| compound | system | method | cell volume normalised by the number of cation sites [Å^3] | c/a |
|---|---|---|---|---|
| Lu-doped layered hexagonal AlN (8.33% of cation sites, layers held flat) | relaxed lattice parameters and positions (zero stress), one Al$_{44}$Lu$_{4}$N$_{48}$ SQS, no configurational averaging | r²SCAN+rVV10 | 20.35 | 1.261 |